Calculated properties

| Compound | Symmetry | Functional | Result |
|---|---|---|---|
| CoNi2Ag | R-3m | EAM (force field) | VRH shear modulus G 40.91 GPa; Young's modulus (Voigt–Reuss–Hill average) 110.9 GPa; stiffness matrix element C11 195.9 GPa; stiffness matrix element C12 98.83 GPa; stiffness matrix element C13 82.84 GPa; stiffness matrix element C33 234.1 GPa |
| monoclinic Al₂BInNP₃ | Cm | MACE-MPA-0 (machine-learned potential) | VRH shear modulus G 32.69 GPa; Young's modulus (Voigt–Reuss–Hill average) 85.69 GPa; ω_max(Γ) of the simulation cell 644.1 1/cm; enthalpy of mixing ΔH_mix from the Cm end members Al₃BNP₃ and In₃BNP₃ -28.46 meV/atom; ν_H 0.311; polycrystalline longitudinal sound velocity 5.852 km s⁻¹ |
| tetragonal AsBr₅Cs₂ | I4mm | PET-OMat-S (machine-learned potential) | VRH shear modulus G 4.10 GPa; Young's modulus (Voigt–Reuss–Hill average) 10.39 GPa; stiffness matrix element C11 12.30 GPa; stiffness matrix element C12 4.30 GPa; stiffness matrix element C13 5.28 GPa; stiffness matrix element C33 13.02 GPa |
| tetragonal AlCuHg₂Se₄ | I4̄2m | PET-OMat-S (machine-learned potential) | VRH shear modulus G 19.41 GPa; Young's modulus (Voigt–Reuss–Hill average) 51.64 GPa; stiffness matrix element C11 65.43 GPa; stiffness matrix element C12 41.11 GPa; stiffness matrix element C13 43.71 GPa; stiffness matrix element C33 68.59 GPa |
| Cd3Zn3S2Te4 | Cm | Stillinger-Weber (force field) | VRH shear modulus G 25.98 GPa; Young's modulus (Voigt–Reuss–Hill average) 68.08 GPa; ν_H 0.310; polycrystalline longitudinal sound velocity 4.143 km s⁻¹; polycrystalline shear wave velocity 2.173 km s⁻¹; Debye temperature Θ_D from the average sound velocity 238.7 K |
| tetragonal In₂Ti₅W | I4/mmm | PET-OMat-S (machine-learned potential) | VRH shear modulus G 49.10 GPa; Young's modulus (Voigt–Reuss–Hill average) 128.2 GPa; stiffness matrix element C11 205.9 GPa; stiffness matrix element C12 47.85 GPa; stiffness matrix element C13 86.82 GPa; stiffness matrix element C33 139.7 GPa |
| Nb2AsP | Pc | PET-OMat-S+D3(BJ) (machine-learned potential) | VRH shear modulus G 102.2 GPa; Young's modulus (Voigt–Reuss–Hill average) 259.2 GPa; ν_H 0.268; polycrystalline longitudinal sound velocity 6.617 km s⁻¹; polycrystalline shear wave velocity 3.725 km s⁻¹; Debye temperature Θ_D from the average sound velocity 485.3 K |
| trigonal AlGa₂In₃N₆ | P3m1 | PET-MAD-S 1.6 (machine-learned potential) | VRH shear modulus G 74.46 GPa; Young's modulus (Voigt–Reuss–Hill average) 194.1 GPa; stiffness matrix element C11 267.9 GPa; stiffness matrix element C12 114.5 GPa; stiffness matrix element C13 99.59 GPa; stiffness matrix element C33 318.9 GPa |